Calculated properties

compound  symmetry  case  theory  result
orthorhombic CsYCdTe3  Cmcm  hydrogen at an interstitial site (H_i)  the study of a defect (r2SCAN+rVV10, against HSE06's band edges)  defect's formation energy in mid-gap, under the growth that favours it 1.89 eV; formation energy of interstitial H⁺ at the valence-band top 0.99 eV
Tm2TeS2  Immm  P on S's site  the study of a defect (r2SCAN+rVV10, against HSE06's band edges, with one trapped carrier's self-interaction removed)  defect's formation energy in mid-gap, under the growth that favours it 1.19 eV
monoclinic BaPTe3  P2_1/c  hydrogen at an interstitial site (H_i)  the study of a defect (r2SCAN+rVV10, against HSE06's band edges)  defect's formation energy in mid-gap, under the growth that favours it 1.74 eV
K4InCl5  I4/m  interstitial H  the study of a defect (r2SCAN+rVV10, against HSE06's band edges)  defect's formation energy in mid-gap, under the growth that favours it 1.68 eV
orthorhombic CuSe3I  Pmna  hydrogen at an interstitial site (H_i)  the study of a defect (r2SCAN+rVV10, against HSE06's band edges)  defect's formation energy in mid-gap, under the growth that favours it 1.50 eV
monoclinic KCu3S2  C2/m  hydrogen at an interstitial site (H_i)  the study of a defect (r2SCAN, against HSE06's band edges)  defect's formation energy in mid-gap, under the growth that favours it 1.56 eV
orthorhombic cesium lead bromide  Pnma  substitutional selenium on the bromine site (Se_Br)  the study of a defect (r2SCAN+rVV10, against HSE06's band edges, with one trapped carrier's self-interaction removed)  defect's formation energy in mid-gap, under the growth that favours it 0.31 eV; peak energy of the acceptor's emission 0.98 eV; defect's classical barrier to capture 0.29 eV
monoclinic Ba5Te2O11  C2/m  hydrogen at an interstitial site (H_i)  the study of a defect (r2SCAN+rVV10, against HSE06's band edges)  defect's formation energy in mid-gap, under the growth that favours it 0.62 eV
rhombohedral Pb3Ta4O13  R3m  substitutional thallium on the lead site (Tl_Pb)  the study of a defect (r2SCAN, against HSE06's band edges)  defect's formation energy in mid-gap, under the growth that favours it 0.22 eV; peak of the defect's emission 2.11 eV; defect's classical barrier to capture 1.40 eV
hexagonal NaSrAs  P-62m  hydrogen at an interstitial site (H_i)  the study of a defect (r2SCAN+rVV10, against HSE06's band edges)  defect's formation energy in mid-gap, under the growth that favours it 1.33 eV
Na2HfCl6  P21/c  S on Cl's site  the study of a defect (r2SCAN+rVV10, against HSE06's band edges)  defect's formation energy in mid-gap, under the growth that favours it 1.31 eV
rhombohedral cesium antimony chloride (Cs3Sb2Cl9)  R3m  substitutional sulfur on the chlorine site (S_Cl)  the study of a defect (r2SCAN+rVV10, against HSE06's band edges, with one trapped carrier's self-interaction removed)  defect's formation energy in mid-gap, under the growth that favours it 0.19 eV
tetragonal LiAgI2  I4_1/amd  hydrogen at an interstitial site (H_i)  the study of a defect (r2SCAN+rVV10, against HSE06's band edges)  defect's formation energy in mid-gap, under the growth that favours it 2.35 eV; formation energy of interstitial H⁺ at the valence-band top, from H2 gas 1.14 eV
tetragonal SrAu2O2  I4_1/amd  substitutional nitrogen on the oxygen site (N_O)  the study of a defect (r2SCAN, against HSE06's band edges)  defect's formation energy in mid-gap, under the growth that favours it 3.13 eV
orthorhombic La2HfSe5  Pnma  hydrogen at an interstitial site (H_i)  the study of a defect (r2SCAN, against HSE06's band edges)  defect's formation energy in mid-gap, under the growth that favours it 1.76 eV; formation energy of interstitial H⁺ at the valence-band top 1.04 eV
cubic Na3SbSe4  I-43m  interstitial H  the study of a defect (r2SCAN+rVV10, against HSE06's band edges, with one trapped carrier's self-interaction removed)  defect's formation energy in mid-gap, under the growth that favours it 1.40 eV
CsAgCu2S2  C2/m  interstitial H  the study of a defect (r2SCAN+rVV10, against HSE06's band edges)  defect's formation energy in mid-gap, under the growth that favours it 1.67 eV; formation energy of interstitial H⁺ at the valence-band top 0.95 eV
rhombohedral Ca2BiI  R-3m  hydrogen at an interstitial site (H_i)  the study of a defect (r2SCAN+rVV10, against HSE06's band edges)  defect's formation energy in mid-gap, under the growth that favours it 1.08 eV; formation energy of interstitial H⁺ at the valence-band top 0.96 eV
cubic Mg2RuH6  Fm-3m  substitutional lithium on the magnesium site (Li_Mg)  the study of a defect (r2SCAN, against HSE06's band edges)  defect's formation energy in mid-gap, under the growth that favours it 1.11 eV
monoclinic Ca3Al2P4  C2/c  hydrogen at an interstitial site (H_i)  the study of a defect (r2SCAN, against HSE06's band edges)  defect's formation energy in mid-gap, under the growth that favours it 1.53 eV; formation energy of interstitial H⁺ at the valence-band top 0.57 eV
monoclinic InAlS3  Cc  substitutional phosphorus on the sulfur site (P_S)  the study of a defect (r2SCAN, against HSE06's band edges)  defect's formation energy in mid-gap, under the growth that favours it 0.97 eV; peak of the defect's emission 1.29 eV; defect's classical barrier to capture 0.68 eV
tetragonal lanthanum copper oxysulfide (LaCuOS)  P4/nmm  substitutional gold on the copper site (Au_Cu)  the study of a defect (r2SCAN, against HSE06's band edges)  defect's formation energy in mid-gap, under the growth that favours it 0.77 eV
Ba2YGaTe5  Cmc21  interstitial H  the study of a defect (r2SCAN+rVV10, against HSE06's band edges)  defect's formation energy in mid-gap, under the growth that favours it 1.39 eV; formation energy of interstitial H⁺ at the valence-band top 0.84 eV
rhombohedral potassium germanium bromide (KGeBr3)  R3c  hydrogen at an interstitial site (H_i)  the study of a defect (r2SCAN+rVV10, against HSE06's band edges, with one trapped carrier's self-interaction removed)  defect's formation energy in mid-gap, under the growth that favours it 0.90 eV
monoclinic InGaS3  Cc  hydrogen at an interstitial site (H_i)  the study of a defect (r2SCAN, against HSE06's band edges)  defect's formation energy in mid-gap, under the growth that favours it 0.87 eV
ReSeS  F-43m  interstitial H  the study of a defect (r2SCAN+rVV10, against HSE06's band edges)  defect's formation energy in mid-gap, under the growth that favours it 2.26 eV
cubic lithium bismuthide  Fm-3m  hydrogen at an interstitial site (H_i)  the study of a defect (r2SCAN+rVV10, against HSE06's band edges)  defect's formation energy in mid-gap, under the growth that favours it 1.31 eV
tetragonal Na3PS4  P-421c  interstitial H  the study of a defect (r2SCAN, against HSE06's band edges)  defect's formation energy in mid-gap, under the growth that favours it 1.85 eV
ZnBeSe2  Pna21  Li on Be's site  the study of a defect (r2SCAN+rVV10, against HSE06's band edges)  defect's formation energy in mid-gap, under the growth that favours it -0.36 eV
tetragonal Li3Mg2BiTe2  I-4m2  hydrogen at an interstitial site (H_i)  the study of a defect (r2SCAN, against HSE06's band edges)  defect's formation energy in mid-gap, under the growth that favours it 1.14 eV; formation energy of interstitial H⁺ at the valence-band top 1.09 eV
tetragonal YAgTe2  P-42_1m  hydrogen at an interstitial site (H_i)  the study of a defect (r2SCAN+rVV10, against HSE06's band edges)  defect's formation energy in mid-gap, under the growth that favours it 1.93 eV
orthorhombic copper(I) sulfate (Cu2SO4)  Fddd  substitutional nitrogen on the oxygen site (N_O)  the study of a defect (r2SCAN, against HSE06's band edges, with one trapped carrier's self-interaction removed)  defect's formation energy in mid-gap, under the growth that favours it 1.90 eV